Computed values

## wurtzite BP, pressurized to 7.5 GPa
DFT (PBEsol) results
min. optical phonon freq. at Γ (imag. as negative): 206.2 cm^-1
average electronic part of the relative permittivity: 9.261
measured: BP (zinc-blende, F-43m) at ambient pressure: electronic permittivity = 8.2

## Hf₂InC MAX phase (P6₃/mmc), ε_[11̄00] = +2.4%, uniaxial
DFT-LDA results
average DOS within approximately ±0.2 eV of the Fermi level: 0.253 states/eV per atom

## SnPb₃Se₄ (Pm3̄m)
MACE-MPA-0 (machine-learned potential) results
remark: without LO-TO splitting
highest Γ-point phonon frequency: 85 cm^-1

## ScY₂InO₆ (R3)
r²SCAN0 results
calculated minimum direct energy gap: 6.506 eV

## Ga₅AlP₄As₂ (Cm)
GFN1-xTB (tight binding) results
θD from elastic constants: 337.2 K

## RhCoPt₂ (C2/m), ε_[001] = -2%, uniaxial
SevenNet-l3i5 (machine-learned potential) results
V/N: 14.4 Å³/atom

## ZrTaAlC (P63mc)
DFT (PBEsol) results
average DOS within approximately ±0.4 eV of the Fermi level: 0.333 states/eV per atom

## AuAg₂In (P3m1), biaxially strained by +2.4% in the (112̄0) plane
DFT (PBEsol) results
remark: doubtful
mean carrier speed at the Fermi energy: 9.857 10⁵ m/s